With HSE, we obtain for the (10-10) surface plane of Y3Ni2CuAl3 (P-62m) (12.1-Å-thick slab) a work function Φ of 2.92 eV.

With GGA-PBEsol, we obtain for the (10-10) surface plane of Mn3Sn (P6_3/mmc) (4.6-Å-thick slab) (remark: doubtful) a work function Φ of 4.45 eV.

With r²SCAN, we obtain for a (101)-oriented film of Ti3Mo2Zn (thickness ≈ 9 Å, indexed as {310} in the underlying cubic cell, Zr substituted for the outermost Ti) a work function Φ of 3.25 eV.

With HLE17, we obtain for the (10-10) surface plane of MoVC2 (P-3m1) (7.4-Å-thick slab) a work function Φ of 5.27 eV.

With r²SCAN, we obtain for the (010) surface plane of Pt3S4Te2 (C2/m) (11.3-Å-thick slab) a work function Φ of 5.55 eV.

Calculations on the point defect Sb_Se in a sheet of ZrSn2Se6 (substituted fraction x = 1/24) with DFT-LDA (remark: doubtful) yield a work function Φ of 5.69 eV.

With SOGGA, we obtain for the (10-10) surface plane of YPt2Sn (P6_3/mmc) (3.9-Å-thick slab) a work function Φ of 3.87 eV.

With HSE, we obtain for the (100) surface of HfNb4N5 (I4/m) (14.1 Å film) a work function Φ of 3.11 eV.

Calculations on the (100) surface plane of Pd5Au2Te (I4/mmm) (6.1-Å-thick slab) with GGA-PBEsol yield a work function Φ of 5.04 eV.

Calculations on the (010) surface of BaAg5Zn2 (Immm) (11.4 Å film) with mBEEF yield a work function Φ of 3.65 eV.

With GGA-PBEsol, we obtain for the (11-20) surface plane of Ba2Rh (P-3m1) (11.1-Å-thick slab) a work function Φ of 2.25 eV.

With DFT-LDA, we obtain for the (110) surface plane of MoRu3Al2 (P4/mmm) (8.4-Å-thick slab) a work function Φ of 4.76 eV.